DFT results

According to PBE+D3(BJ), an ultrathin sheet of Hf3S4Se2 (C2/m) (2 layers) has an ionisation energy of 5.81 eV.
According to WC, the (11-20) surface of InAlBAs3 (P3m1) (5.9 Å film) has an ionisation energy of 4.51 eV.
At the GGA-PBEsol level, neutral Se on the Te site in a sheet of WSeTe (36-atom cell) (remark: doubtful) shows an ionisation energy of 4.91 eV.
At the HSEsol level, the (010) surface of HfTiO4 (Pc) (14.8 Å film) shows an ionisation energy of 8.44 eV.
At the DFT-LDA level, a sheet of GeSb2Te4 (R3m) (1 layer) (remark: doubtful) shows an ionisation energy of 4.83 eV.
At the PBE0@PBE level, a (110) slab of Pb6S3SeTe2 (P2/m) (7.6 Å film) shows an ionisation energy of 5.65 eV.
At the GGA-PBEsol level, the (110) surface of HfNiSi (F-43m) (4.0 Å film) shows an ionisation energy of 3.98 eV.
According to HSE06@PBE, the (110) surface of LiGaO2 (P4/mmm) (4.2 Å film) has an ionisation energy of 7.17 eV.
According to HSE03, a (010) slab of ordered AlAs0.25Sb0.75 (Cm) (10.7 Å film) has an ionisation energy of 5.26 eV.
According to HSE06 hybrid DFT, the (11-20) surface of wurtzite ZnSe (P63mc) (10.1 Å film) has an ionisation energy of 6.45 eV. Experiment gives ZnSe (F-43m) an ionisation energy of 6.82 eV (vacuum-cleaved surface).
According to GGA-PBE, a Si atom occupying a B lattice site in a sheet of BP (1 in 16) has an ionisation energy of 4.90 eV.
At the GGA-PBE level, a (11-20) slab of ordered Mg0.5Zn0.5O (P-6m2) (5.3 Å film) shows an ionisation energy of 4.95 eV.
According to r²SCAN+D3(BJ)-ATM+SOC, the (100) surface of matlockite-type SrFCl (P4/nmm) (10.4 Å film) has an ionisation energy of 6.89 eV.
At the HSE03 level, an ultrathin sheet of ordered PtS0.5Se1.5 (remark: doubtful) shows an ionisation energy of 6.31 eV.
At the vdW-DF-cx level, an ultrathin sheet of BiSbSeTe2 shows an ionisation energy of 5.32 eV.
According to HSE06 hybrid DFT, a (11-20) slab of CuPt-ordered InAs0.5Sb0.5 (6.8 Å film) has an ionisation energy of 5.11 eV.